Simulation summary

r²SCAN with a full core hole predicts that an O atom (neighbours Zn at 1.90 Å (which has 4 O), Ga at 1.92 Å (4 O), Zn at 1.96 Å (4 O), In at 2.27 Å (6 O); 2.8 Å from the defect) at an O vacancy (charge +2; the missing O was bonded to 2 In and 1 Zn; nearest metals Zn at 2.4 Å, Zn at 2.6 Å, In at 2.7 Å, In at 3.0 Å and In at 3.1 Å) in amorphous In-Ga-Zn-O (In:Ga:Zn = 2:1:3) (remark: such values missed their lab check; a learned potential made the glass) has an O K-edge onset energy relative to that of the same atom in the defect-free cell of -0.40 eV and an O K-edge XAS centroid shift vs. the same atom in the defect-free structure of -0.25 eV.

r²SCAN with a full core hole predicts that an O atom (neighbours Zn at 1.94 Å (which has 3 O), Zn at 1.97 Å (4 O), Zn at 1.99 Å (3 O), Zn at 2.03 Å (4 O); 2.61 Å from the defect) at an O vacancy (charge 0; the missing O was bonded to 2 In and 2 Zn; nearest metals In at 1.7 Å, Zn at 1.7 Å, In at 2.4 Å, Zn at 2.7 Å and Zn at 3.1 Å) in amorphous In-Ga-Zn-O (In:Ga:Zn = 5:1:6) (remark: such values missed their lab check; a learned potential made the glass) has an O K-edge onset energy relative to that of the same atom in the defect-free cell of -0.23 eV and an O K-edge XAS centroid shift vs. the same atom in the defect-free structure of -0.12 eV.

r²SCAN with a full core hole gives an O atom (neighbours Ga at 1.83 Å (which has 4 O), Ga at 1.94 Å (5 O), Ga at 2.09 Å (5 O); 1.63 Å from the defect) at an O vacancy (charge +2; the missing O was bonded to 3 Ga; nearest metals Ga at 1.9 Å, Ga at 1.9 Å, Ga at 2.0 Å, Ga at 3.1 Å and Ga at 3.2 Å) in amorphous Ga2O3 (remark: such values missed their lab check; a learned potential made the glass) an O K-edge onset energy relative to that of the same atom in the defect-free cell of -0.06 eV and an O K-edge XAS centroid shift vs. the same atom in the defect-free structure of -0.13 eV.

r²SCAN with half a core hole predicts that an O atom (of a hydroxyl; neighbours Zn at 2.03 Å (which has 4 O), Zn at 2.07 Å (4 O), In at 2.33 Å (6 O); H at 0.965 Å; 0.97 Å from the defect) at interstitial H (charge +1; as a hydroxyl; nearest metals Zn at 2.6 Å, Zn at 2.6 Å, Zn at 2.7 Å, In at 2.9 Å and Ga at 3.1 Å) in amorphous InGaZnO4 cooled from the melt at 270 K/ps (remark: such values missed their lab check; a learned potential made the glass) has an O K-edge onset energy relative to that of the same atom in the defect-free cell of 1.99 eV and an O K-edge XAS centroid shift vs. the same atom in the defect-free structure of 1.22 eV.

r²SCAN with a full core hole gives an O atom (neighbours Ga at 2.08 Å (which has 5 O), In at 2.17 Å (4 O), In at 2.25 Å (5 O), In at 2.32 Å (6 O); 3.05 Å from the defect) at an O vacancy (charge +2; the missing O was bonded to 3 In; nearest metals In at 2.3 Å, In at 2.6 Å, Ga at 2.9 Å, In at 3.3 Å and Ga at 3.4 Å) in amorphous InGaO_x (In/Ga = 2/1) (remark: such values missed their lab check; a learned potential made the glass) an O K-edge onset energy relative to that of the same atom in the defect-free cell of -0.06 eV and an O K-edge XAS centroid shift vs. the same atom in the defect-free structure of -0.27 eV.

LAK with a full core hole on r²SCAN geometries predicts that an O atom (neighbours Ga at 1.86 Å (which has 4 O), Ga at 1.93 Å (5 O), In at 2.06 Å (5 O); 3.76 Å from the defect) at an O vacancy (charge 0; the missing O was bonded to 3 Ga; nearest metals Ga at 1.5 Å, Ga at 1.6 Å, Ga at 2.3 Å, In at 3.5 Å and Ga at 3.7 Å) in amorphous In-Ga oxide (In:Ga = 1:5) (remark: such values missed their lab check; a learned potential made the glass) has an O K-edge onset energy relative to that of the same atom in the defect-free cell of -0.27 eV and an O K-edge XAS centroid shift vs. the same atom in the defect-free structure of 0.10 eV.

r²SCAN with half a core hole predicts that an O atom (neighbours Zn at 1.94 Å (which has 4 O), Zn at 2.02 Å (4 O), Zn at 2.13 Å (3 O), In at 2.15 Å (5 O); 2.59 Å from the defect) at an O vacancy (charge 0; the missing O was bonded to 1 In and 3 Zn; nearest metals Zn at 1.5 Å, Zn at 1.6 Å, Zn at 1.6 Å, In at 2.4 Å and Zn at 3.6 Å) in amorphous In-Ga-Zn oxide (In:Ga:Zn = 1:1:4) (remark: such values missed their lab check; a learned potential made the glass) has an O K-edge onset energy relative to that of the same atom in the defect-free cell of -0.60 eV and an O K-edge XAS centroid shift vs. the same atom in the defect-free structure of -0.14 eV.

LAK with a full core hole on r²SCAN geometries gives an O atom (of a hydroxyl; neighbours In at 2.01 Å (which has 5 O), In at 2.16 Å (6 O), In at 2.49 Å (5 O); H at 1.043 Å; 1.04 Å from the defect) at interstitial H (charge +1; as a hydroxyl; nearest metals In at 2.5 Å, In at 2.6 Å, In at 2.6 Å, In at 2.7 Å and In at 3.2 Å) in amorphous In-Ga-Zn-O (In:Ga:Zn = 10:1:1) (remark: such values missed their lab check; a learned potential made the glass) an O K-edge onset energy relative to that of the same atom in the defect-free cell of 1.85 eV and an O K-edge XAS centroid shift vs. the same atom in the defect-free structure of 1.28 eV.

LAK with a full core hole on r²SCAN geometries predicts that an O atom (of a hydroxyl; neighbours Ga at 1.96 Å (which has 5 O), Zn at 2.00 Å (4 O); H at 0.976 Å; 0.98 Å from the defect) at interstitial H (charge +1; as a hydroxyl; nearest metals Ga at 2.4 Å, Zn at 2.6 Å, Zn at 2.6 Å, Ga at 2.8 Å and Zn at 3.1 Å) in amorphous In-Ga-Zn oxide (In:Ga:Zn = 1:3:6) (remark: such values missed their lab check; a learned potential made the glass) has an O K-edge onset energy relative to that of the same atom in the defect-free cell of 2.04 eV and an O K-edge XAS centroid shift vs. the same atom in the defect-free structure of 1.07 eV.

LAK with a full core hole on r²SCAN geometries gives an O atom (neighbours Ga at 1.83 Å (which has 4 O), Zn at 1.92 Å (3 O), Zn at 1.92 Å (4 O); 2.86 Å from the defect) at an O vacancy (charge 0; the missing O was bonded to 1 Ga and 2 Zn; nearest metals Ga at 1.5 Å, Zn at 1.6 Å, Zn at 1.7 Å, Zn at 3.5 Å and Zn at 3.6 Å) in amorphous GaZnO_x (Ga/Zn = 1/1) (remark: such values missed their lab check; a learned potential made the glass) an O K-edge onset energy relative to that of the same atom in the defect-free cell of -0.19 eV and an O K-edge XAS centroid shift vs. the same atom in the defect-free structure of 0.02 eV.